- W deposition on an W(110) substrate by thermal ALD with sequential exposures to WOCl4 and then CH3CH(CH3)OH, doses: 10 Pa for 2 s then 100 Pa for 10 s, with 5 s purges: a mean-field microkinetic model on r²SCAN+rVV10//rev-vdW-DF2 (worse than guessing on published processes) (remark: this model missed its lab check; no growth of W, with solid W17O47 favoured; that may be false, as this functional puts deposition too far uphill) net growth per cycle (GPC) of W at 400 °C 0.00 atoms/nm²